DFT results

[B3LYP-D4/C-PCM] first transition state in the aqueous cleavage of the Si-Si bond of Si(SiH3)(SnH3)(OH)-SiH3 (a cluster model of SiGeSn) by F⁻, 3 further explicit waters, etchant at 1 mol/L, associative path; at this point: Si-F forms: interatomic distance r(Si-Si) for the bond to the departing group = 2.346 angstrom, magnitude of the unstable-mode frequency = 116 1/cm, incipient Si–F bond length = 2.173 angstrom, angle θ between the incipient bond and the bond to the leaving group (LG) = 80 °
[LAK on r²SCAN geometries] amorphous phase of In-Ga-Zn-O with 1:1:4 cation stoichiometry, O atom (neighbours Ga at 1.90 Å (which has 4 O), Zn at 1.94 Å (4 O), Zn at 1.98 Å (3 O), Zn at 2.05 Å (3 O); 3.17 Å from the defect) at an O vacancy (charge 0; the missing O was bonded to 4 Zn; nearest metals Zn at 1.5 Å, Zn at 1.8 Å, Zn at 1.9 Å, Zn at 3.2 Å and Zn at 3.3 Å) (remark: such values missed their lab check; a learned potential made the glass; the sign means little, as η is near 1): ¹⁷O C_Q = -2.03 MHz, η (EFG) = 0.96
[RPBE//rev-vdW-DF2] niobium disilicide (NbSi2) (P6422, no. 181), (11-21) surface, outer planes as cut: NbSi/Si/Si/NbSi at depths of 0.0/0.1/1.5/1.6 Å (remark: not checked against measurements): specific surface energy = 2.27 J/m²
[r2SCAN] CoSi2 (Fm-3m), fluorite-type structure, in shear on (001) along [100], other stresses relaxed (remark: not checked against measurements; approximate; only a few wavevectors were tested): σ_true at first loss of stability (by phonon softening) = 6.83 GPa, engineering shear strain at which the crystal first becomes unstable = 8.7 %
[r²SCAN+rVV10 on r²SCAN geometries] Al2O3 (R-3c), cleavage through a sheet of interstitial H in the (01-12) plane, corundum-type structure, 8.2 H per nm² or 2 per primitive cell of the plane, neutral cell, cut between atomic planes 1.35 Å apart, with O outermost on both sides (remark: not checked against measurements): change in work of separation per H solute atom vs. the undoped crystal, without surface relaxation = -0.88 eV, maximum traction under rigid separation (estimated at the r2SCAN peak-traction opening) = 34.9 GPa, relative change in cohesive strength vs. the pure crystal (estimated at the r2SCAN peak-stress separation) = -21.4 %
[rev-vdW-DF2] SiH3SiH2SiH2(ads) → SiH3SiH2(ads) + SiH2(ads) on mixed-terminated (Ni/Si) NiSi(111) (remark: not checked against measurements): reaction energy for separately adsorbed reactants and products = -0.64 eV
[ωB97M-V/C-PCM//B3LYP-D4] Si–H bond-breaking reaction of the model silicon cluster SiH(SiH3)2-H with water in the aqueous phase, 3 additional explicit water molecules, pure water, associative mechanism (remark: this method missed its lab check): overall free-energy barrier ΔG‡ (25 °C, largest climb from the reactants or any earlier minimum) = 137.3 kJ mol⁻¹, log10 of the per-bond transition state theory rate in s⁻¹ at 25 °C in pure H2O = -11.3
[a mean-field microkinetic model on r²SCAN+rVV10//rev-vdW-DF2 (worse than guessing on published processes)] three-pulse thermal ALD process for WSi2 with WO2Cl2 first, SiH4 second and H2 third on Si-terminated tetragonal WSi2(112), doses: 10 Pa for 2 s then 100 Pa for 10 s then 100 Pa for 10 s, with 5 s purges (remark: this model missed its lab check; some by-products' volatility is assumed; saturation is unsure, as dense layers rebuild the surface; no growth of WSi2, with solid SiO2 favoured; that may be false, as this functional puts deposition too far uphill): net growth per cycle of silicon at a deposition temperature of 100 °C = 0.00 atoms/nm², net growth per cycle of tungsten at a deposition temperature of 100 °C = 0.00 atoms/nm², net growth per cycle of silicon at a deposition temperature of 300 °C = 0.00 atoms/nm², net growth per cycle of tungsten at a deposition temperature of 300 °C = 0.00 atoms/nm², net growth per cycle of silicon at a deposition temperature of 400 °C = 0.00 atoms/nm², net growth per cycle of tungsten at a deposition temperature of 400 °C = 0.00 atoms/nm²
[ωB97M-V//PBE0-D3(BJ)] gas-phase reaction AlH2(OiPr) → AlH2 + OiPr (remark: not checked against measurements): bond-breaking enthalpy at 298 K = 492.9 kJ mol⁻¹, Gibbs free energy of reaction at 298 K and 1 bar = 444 kJ mol⁻¹, Gibbs free energy of reaction at 500 K and 1 bar = 410 kJ mol⁻¹, Gibbs free energy of reaction at 700 K and 1 bar = 376 kJ mol⁻¹
[PBE0-D3(BJ)//ωB97X-D3(BJ)] reaction AlCl2(OH)(g) → AlCl2(g) + OH(g) (remark: not checked against measurements): bond dissociation energy (BDE) at 0 K = 5.17 eV
[CCSD(T)//ωB97X-D3(BJ)] the gas-phase dissociation BMe3 → BMe2 + CH3 (remark: not checked against measurements): bond dissociation energy (BDE) at 0 K = 4.40 eV
[HSE06-D3//r²SCAN+rVV10] SiH2I2 on Si(100)-(2×1) with each dimer atom capped by a single F, coverage 0.85 per nm², reacted: split into SiH2FI (with F from the surface, unbound) and I (on Si), 1 I-Si bond opened (remark: not checked against measurements; other products may be lower): reactive adsorption energy relative to the gas-phase molecule (negative = exothermic) = -1.04 eV
[r²SCAN+rVV10] MgCl2 (10-14), reaction Mg(acac)* + Cl* → Mg vacancy + MgCl(acac)(g) at a top Mg atom (originally bonded to 5 Cl), in-plane supercell area: 1.56 nm2 (remark: not checked against measurements): ΔE_des of the etch product = 2.83 eV
[r2SCAN] hafnium zirconate (HfZrO4) (Pc, no. 7), H_{i}-Al_{Hf} complex, ordered alloy, ground-state structure in each charge state (remark: not checked against measurements): transition level ε(0/2-) measured from the VBM = 3.57 eV, rate of change with pressure of E_T − E_V for the (0/-2) level = 8 meV/GPa, linear pressure coefficient of E_CBM − ε(0/-2) = 5 meV/GPa
[scalar-relativistic ωB97M-V] an isolated pair of neutral N and Ne atoms, lowest electronic state found, spin-unrestricted (remark: unlike r2SCAN's): net number of unpaired spins at a separation of 1.5 Å = 1
[r2SCAN] Ti2N (P42/mnm), Ag on Ti's site, rich limits set by the pure elements or spontaneous vacancies, ignoring other compounds (remark: not checked against measurements): heat of solution of bulk silver at the Ti-rich limit = 4.25 eV, heat of solution of bulk silver at the N-rich limit = 2.05 eV